Simulation summary

| formula | space group | system | theory | remark | result |
|---|---|---|---|---|---|
| Bi₄As₂Se₃ | P3̄m1 | - | DFT (r2SCAN) | - | calculated widest gap near the Fermi level 0.517 eV; calculated gap between filled and empty levels 0.517 eV |
| Nb₂CSi (112̄0) | P6₃/mmc | 4.8 Å thick film | rev-vdW-DF2 | doubtful: it includes the strain energy of another functional's geometry | surface energy 2.64 J/m2 |
| TiAl₂ | I4/mmm | point defect Pb_Al, 1/18 substitution | DFT (r2SCAN) | - | substitution energy 1.72 eV |
| Cu8Sb | - | (110) film, about 11 Å thick | MS1 | - | density of states within about 0.2 eV of the Fermi level 0.302 states/eV per atom |
| Ag₃Cu₂ | I4/mmm | - | HISS | doubtful | density of states within about 0.4 eV of the Fermi level 0.184 states/eV per atom |
| CsTiSeS₂ (100) | P1̄ | 21.5 Å thick film | HSEsol+SOC | - | ionization energy 5.54 eV |
| TaCo | P6₃/mmc | point defect Co_Ta× (16-fold site), in the cobalt-rich limit, using a cell of 36 atoms | hybrid DFT (HSE06) | doubtful: it includes the strain energy of another functional's geometry | formation energy 1.85 eV |
| Ba2GeBi2 | C2/m | Sr substituting for Ba (10-fold site), 1 in 12 | WC | doubtful: it includes the strain energy of another functional's geometry | substitution energy 0.36 eV |
| Ni₅O₈ | C2/m | - | DFT (r2SCAN) | not the ground state | calculated widest gap near the Fermi level 0.442 eV; calculated gap between filled and empty levels 0.442 eV |
| NiAs-type SnCu | P6₃/mmc | point defect As_Cu, 1/16 substitution | DFT-PBEsol | - | density of states within about 0.4 eV of the Fermi level 0.355 states/eV per atom |
| RhCo₄ (110) | I4/mmm | 3.6 Å thick film | DFT (r2SCAN) | - | density of states within about 0.2 eV of the Fermi level 0.889 states/eV per atom; spin polarisation near the Fermi level -63.84 %; largest spin moment on one atom 2.118 μB |
| GaAl₃N₃As (112̄0) | P3m1 | 8.2 Å thick film | DFT (r2SCAN) | - | electron affinity 3.72 eV |
| Ag₂GaGeTe₄ | I4̄ | point defect Fe_Ga, 1/4 substitution | DFT-PBEsol | - | substitution energy 0.59 eV |
| Cd₅ZnS₂Te₄ | P1 | point defect Sb_Te (site 3 of 4), 1/8 substitution | optB88-vdW | doubtful: it includes the strain energy of another functional's geometry | substitution energy 1.46 eV |
| Hf₃Ta₂Ga₃ | P6₃/mcm | point defect Ge_Ga, 1/12 substitution | hybrid DFT (HSE06) | - | substitution energy -0.82 eV |
| Be₂Zn₅Hg₃Te₁₀ | Pm | - | DFT-PBEsol | - | formation energy -0.27 eV/atom |
| Cd₅SeTe₄ | I4̄m2 | point defect As_Te (site 2 of 2), 1/12 substitution | hybrid DFT (HSE06) | - | calculated gap between filled and empty levels 0.000 eV |
| 1T-TiTe₂ | - | point defect Cl_Te, 1/18 substitution | rev-vdW-DF2 | - | density of states within about 0.4 eV of the Fermi level 0.576 states/eV per atom |
| CaCu₂As₂ | P3̄m1 | - | DFT (LDA) | - | density of states within about 0.4 eV of the Fermi level 0.639 states/eV per atom |
| Zr₃Ga₃Al | - | (100)-cut slab, about 10 Å thick, orientation given in the ordered crystal's axes, with germanium in place of the outermost aluminum | DFT (r2SCAN) | - | density of states within about 0.2 eV of the Fermi level 0.386 states/eV per atom |
| Ga₂GeO₅ | Pnnm | vanadium incorporated on the Ge sublattice, 1/4 substitution | DFT (r2SCAN) | - | net spin moment of the cell 1 μB |
| NbWMo | - | (110)-cut slab, approximately 8 Å in thickness, {10-10}-oriented with respect to the parent hexagonal axes | MS-PBEl | - | work function 3.88 eV |
| Mn₄Al₃GaGe₄ | I4mm | - | SOGGA | - | density of states within about 0.4 eV of the Fermi level 0.542 states/eV per atom; spin polarisation near the Fermi level -40.17 %; largest spin moment on one atom 1.726 μB; energy of mixing from MnGaGe and MnAlGe in the P4/nmm structure 0.658 meV/atom |
| Ti₆MoCo₅ (010) | Cmmm | 18.8 Å thick film | DFT-PBEsol | - | work function 4.34 eV |